Computed values

| Compound | Space group | Case | Theory | Remark | Result |
|---|---|---|---|---|---|
| CdFeMn | Pnma | on the lattice of MnFeGa | DFT (r2SCAN) | - | D(E) averaged from about 0.4 eV below to about 0.4 eV above EF 0.660 states/eV per atom; spin polarisation in the vicinity of the Fermi level -47.48 %; max. atomic spin moment ms 3.653 μ_B |
| Hf2Ir6Sc3Ta | Cmmm | - | DFT (r2SCAN) | - | D(E) averaged from about 0.4 eV below to about 0.4 eV above EF 0.604 states/eV per atom; G_Hill 78.66 GPa; E_Hill 206.5 GPa; polycrystalline Poisson's ratio ν (Hill average) 0.313; polycrystalline longitudinal elastic wave velocity vl 4.384 km s⁻¹; speed of sound (shear waves, polycrystal) 2.289 km s⁻¹ |
| Ti3Co5Al4 | Pmm2 | - | DFT (r2SCAN) | - | D(E) averaged from about 0.4 eV below to about 0.4 eV above EF 0.565 states/eV per atom; spin polarisation in the vicinity of the Fermi level -1.91 %; max. atomic spin moment ms 1.162 μ_B |
| RuO3 | R-3c | - | DFT (PBEsol) | - | D(E) averaged from about 0.4 eV below to about 0.4 eV above EF 0.715 states/eV per atom |
| Sn3Si3C4Ge2 | P3m1 | - | r2SCAN+rVV10 | - | D(E) averaged from about 0.4 eV below to about 0.4 eV above EF 0.123 states/eV per atom |
| RbV2S2O | P4/mmm | - | DFT (PBEsol) | - | D(E) averaged from about 0.4 eV below to about 0.4 eV above EF 0.343 states/eV per atom; G_Hill 42.25 GPa; E_Hill 104.1 GPa; max. Γ phonon freq. (computed cell) 613.0 1/cm; max. atomic spin moment ms 1.319 μ_B; polycrystalline Poisson's ratio ν (Hill average) 0.232 |
| Co8Cu4SiSn3 | R-3m | at 2 GPa | DFT (PBEsol) | doubtful: the average over energy may be far from the value at the Fermi level itself, and can even change the other way | D(E) averaged from about 0.4 eV below to about 0.4 eV above EF 1.064 states/eV per atom |
| Lu2Ru2O7 | Fd-3m | - | MVS | - | D(E) averaged from about 0.4 eV below to about 0.4 eV above EF 0.379 states/eV per atom; spin polarisation in the vicinity of the Fermi level -99.35 %; max. atomic spin moment ms 1.614 μ_B |
| Pt5Se6Te4 | P-3m1 | - | r2SCAN+D3(BJ) | - | D(E) averaged from about 0.4 eV below to about 0.4 eV above EF 0.333 states/eV per atom |
| TiNbAlC | P-3m1 | P-3m1 order with 17% unlike pairs | WC | - | D(E) averaged from about 0.4 eV below to about 0.4 eV above EF 0.366 states/eV per atom |
| Ge2MoSi6W3 | Pm | +3% uniaxial strain along [010], other dimensions held | AM05 | - | D(E) averaged from about 0.4 eV below to about 0.4 eV above EF 0.164 states/eV per atom |
| La10Ag8LiZn | I4/mmm | - | DFT (r2SCAN) | - | D(E) averaged from about 0.4 eV below to about 0.4 eV above EF 0.996 states/eV per atom |
| Al3HfNiPt2Zr2 | Cm | - | HSE12s | - | D(E) averaged from about 0.4 eV below to about 0.4 eV above EF 0.339 states/eV per atom |
| Cu3Nb2Ti | P63/mmc | - | DFT (PBEsol) | - | D(E) averaged from about 0.4 eV below to about 0.4 eV above EF 0.844 states/eV per atom |
| Li2O3Ta | C2/m | Imm2 order | DFT-LDA | - | D(E) averaged from about 0.4 eV below to about 0.4 eV above EF 0.187 states/eV per atom |
| GaMg2 | Pnma | - | DFT-LDA | - | D(E) averaged from about 0.4 eV below to about 0.4 eV above EF 0.322 states/eV per atom |